| Compound | System | Functional | Remark | log₁₀ of the reaction probability per gas-surface collision at 300 °C, without blocking by the layer |
|---|---|---|---|---|
| CH3CH2I* → CH3CHI* + H* on Mo(110) already carrying 10.7 × 10¹⁴ F adatoms/cm² | 1.12 nm² surface supercell | harmonic transition-state theory on rev-vdW-DF2 | this method missed its lab check on clean surfaces' barriers; the layer has a lower arrangement that the search missed; the layer rearranges into a higher form than its reference, and a lower one may exist; any barrier to entering the layer is left out | -5.5 |
| surface reaction Ru(acac)3(ads) → Ru(acac)2(ads) + acac(ads) on Ru(0001) at an initial O coverage of 5.0 nm⁻² | 1.59 nm² cell, acac: acetylacetonate | harmonic transition-state theory on rev-vdW-DF2 | this method missed its lab check on clean surfaces' barriers; the barrier may be far too high, as the path may not begin at the reactant's lowest pose; any barrier to entering the layer is left out; DFT didn't follow the whole path; may be too fast, as any rise to the separated fragments isn't counted | 0.0 |
| elementary step *CH3CH2OH → *CH3CH2O + *H on Rh(111) in the presence of 1.9 adsorbed MeCp per nm² | 1.57 nm² surface supercell | harmonic transition-state theory on RPBE//rev-vdW-DF2 | any barrier to entering the layer is left out | -11.3 |
| HI(ads) → H(ads) + I(ads) over Ir(111) at 2.9 nm⁻² CH2CHCH2 precoverage | 1.03 nm² surface supercell | harmonic transition-state theory on RPBE//rev-vdW-DF2 | any barrier to entering the layer is left out; no saddle, as the path falls straight to the products | -4.2 |